a mean-field microkinetic model on RPBE//rev-vdW-DF2 (worse than guessing on published processes) gives the Mo((CH3)3CN)2(N(CH3)2)2/purge/CH3OH/purge sequence for thermal ALD of Mo on Mo(110) (doses: 10 Pa for 2 s then 100 Pa for 10 s, with 5 s purges) (remark: this model missed its lab check; the model has no sink for the precursor's carbon, so any that stays limits growth; saturation is unsure, as dense layers rebuild the surface; no growth of Mo, with solid Mo2C favoured; that may be false, as this functional puts deposition too far uphill) a net Mo growth per cycle (100 °C) of 0.00 atoms/nm², a net Mo growth per cycle (200 °C) of 0.00 atoms/nm², a net Mo growth per cycle (300 °C) of 0.00 atoms/nm² and a net Mo growth per cycle (400 °C) of 0.00 atoms/nm².

a mean-field microkinetic model on r2SCAN+rVV10//rev-vdW-DF2 (worse than guessing on published processes) predicts that thermal ALD of Mo3Si on Si-terminated Mo3Si(110) using MoI4 and then SiH4 (doses: 10 Pa for 2 s then 100 Pa for 10 s, with 5 s purges) (remark: this model missed its lab check; growth from the precursor alone may be false; some by-products' volatility is assumed; self-limited growth, off the film's composition; the amount may depend on the film's assumed reach) has a net Mo growth per cycle (200 °C) of 15 atoms/nm² and a net Si growth per cycle (200 °C) of 30 atoms/nm².

a mean-field microkinetic model on optB88-vdW//rev-vdW-DF2 (worse than guessing on published processes) gives thermal ALD of MoSi2 on Si-terminated tetragonal MoSi2(112) from Mo(PF3)6, then SiH4, then H2 (doses: 10 Pa for 2 s then 100 Pa for 10 s then 100 Pa for 10 s, with 5 s purges) (remark: this model missed its lab check; saturation is unsure, as dense layers rebuild the surface; no growth of MoSi2; that may be false, as this functional puts deposition too far uphill; not yet steady) a net Mo growth per cycle (300 °C) of 0.00 atoms/nm² and a net Si growth per cycle (300 °C) of 0.00 atoms/nm².